First-principles data

Q: What does r2SCAN with a full core hole give for an O atom (neighbours Ga at 1.84 Å (which has 4 O), Ga at 1.85 Å (4 O), In at 2.16 Å (5 O); 2.94 Å from the defect) at an O vacancy (charge 0; the missing O was bonded to 2 Ga and 1 Zn; nearest metals Zn at 1.4 Å, Ga at 1.7 Å, Ga at 2.8 Å, Ga at 3.6 Å and In at 3.7 Å) in amorphous InGaZnO4 with a low mass density of 5.24 g cm⁻³ (1 eV line broadening, absolute energy scale set by the measured peak of ZnO) (remark: such values missed their lab check; a learned potential made the glass)?
A: The E_onset (O K-edge, σ = 0.25 Mb) is 532.31 eV, the O K-edge absorption centroid position in the 528–548 eV window is 538.60 eV, the O K-edge XAS peak position (1st of 2 peaks) is 533.9 eV and the absorption peak position E_peak at the O K edge (peak 2 of 2) is 535.5 eV.